Computed values

P substituting for Al at the Σ3 (112)[1-10] symmetric tilt grain boundary in L12 Al3Sc, 0.61 solute atoms per nm² by RPBE (remark: not checked against measurements) -> segregation energy from the same sort of site in bulk Al3Sc (negative if bound) (most stable site) -1.04 eV